Task: estimate the PBEsol result for VZr5HfSb2 in Amm2, orthorhombic.
Answer: density of states within about 0.4 eV of the Fermi level 0.846 states/eV per atom, shear modulus (Hill average) 50.91 GPa, Young's modulus (Hill average) 133.3 GPa, highest zone-centre vibration of the computed cell 253.9 cm⁻¹, energy of mixing from Zr6VSb2 and Hf6VSb2 in the P-62m structure 9.777 meV/atom and Poisson's ratio (Hill average) 0.309

Task: estimate the r2SCAN+SOC result for InPd2Th2 in P4/mbm, tetragonal.
Answer: density of states within about 0.4 eV of the Fermi level 0.647 states/eV per atom